crystal	system	method	remark	reorganisation energy λ for q = 0, starting at the q = -1 equilibrium geometry [eV]
ferroelectric orthorhombic hafnium oxide	magnesium dopant on a hafnium site, total magnetization (μB): 0 for q = 0, 1 for q = -1	DD-r2SCAN	one charge is never the lowest (negative U); from an extrapolated curve; such values missed their lab check	2.99